Compound  Symmetry  Case  Theory  Remark  Result
barium zinc oxide Ba3ZnO  Pnma  (100) face  r²SCAN  on (100), with the saddle 0.19 eV below the gas  energy barrier for dissociating gaseous NH3 on the surface (r²SCAN) 0.00 eV
scandium titanium carbide ScTiC2  R-3m  (10-14) face  r²SCAN  on (10−14), with the saddle 0.02 eV below the gas  energy barrier for dissociating gaseous NH3 on the surface (r²SCAN) 0.00 eV
ScZrBi2 intermetallic  Pnnm  (010) face  r²SCAN  on (010), with the saddle 0.22 eV below the gas  energy barrier for dissociating gaseous NH3 on the surface (r²SCAN) 0.00 eV
Ba5Ge3O(100) surface  P4/ncc  -  r²SCAN  on (100), with the saddle 0.04 eV below the gas  energy barrier for dissociating gaseous NH3 on the surface (r²SCAN) 0.00 eV
Eu4MgC3P2(010) surface  Pnma  -  r²SCAN  on (010), with the saddle 0.48 eV below the gas  energy barrier for dissociating gaseous NH3 on the surface (r²SCAN) 0.00 eV
D019 WCo3(0001) surface  -  -  r²SCAN  on (0001), with the saddle 0.05 eV below the gas  energy barrier for dissociating gaseous NH3 on the surface (r²SCAN) 0.00 eV
PrCoSn2 intermetallic  P21/m  (101) face  r²SCAN  on (101), N next to Pr, H to Pr and Sn  energy barrier for dissociating gaseous NH3 on the surface (r²SCAN) 0.23 eV; ΔE‡_diss(NH3*, r²SCAN) 1.12 eV; r2SCAN saddle-point energy for NH3 dissociation 0.23 eV
NbSn3  P42/mnm  (111) surface  r²SCAN  on (111), with the saddle 0.01 eV below the gas  energy barrier for dissociating gaseous NH3 on the surface (r²SCAN) 0.00 eV
Hf4TaN4H(001) surface  I4/m  -  r²SCAN  on (001), with the saddle 0.04 eV below the gas  energy barrier for dissociating gaseous NH3 on the surface (r²SCAN) 0.00 eV
Th4Ge3Bi(100) surface  I4/mmm  -  r²SCAN  on (100), with the saddle 0.08 eV below the gas  energy barrier for dissociating gaseous NH3 on the surface (r²SCAN) 0.00 eV
Sr2HgGa intermetallic  Fm-3m  (110) face  r²SCAN  on (110), N next to Sr, H to Ga and Sr  energy barrier for dissociating gaseous NH3 on the surface (r²SCAN) 0.23 eV; ΔE‡_diss(NH3*, r²SCAN) 0.92 eV; r2SCAN saddle-point energy for NH3 dissociation 0.23 eV; r²SCAN co-adsorption energy of adjacent NH3 fragments -1.11 eV
Nd5NSe4  P21/m  (211) surface  r²SCAN  on (211), with the saddle 0.34 eV below the gas  energy barrier for dissociating gaseous NH3 on the surface (r²SCAN) 0.00 eV
UCo2AsN(112) surface  Cmcm  -  r²SCAN  on (112), with the saddle 0.07 eV below the gas  energy barrier for dissociating gaseous NH3 on the surface (r²SCAN) 0.00 eV
lithium calcium silicide LiCa2Si3  P6/mmm  (10-11) face  r²SCAN  on (10−11), with the saddle 0.38 eV below the gas  energy barrier for dissociating gaseous NH3 on the surface (r²SCAN) 0.00 eV
barium tin oxide Ba5Sn3O  I4/mcm  (112) face  r²SCAN  on (112), with the saddle 0.14 eV below the gas  energy barrier for dissociating gaseous NH3 on the surface (r²SCAN) 0.00 eV
TiMnNi4Cu3Al5(11-20) surface  R3m  -  r²SCAN  on (11−20), with the saddle 0.51 eV below the gas  energy barrier for dissociating gaseous NH3 on the surface (r²SCAN) 0.00 eV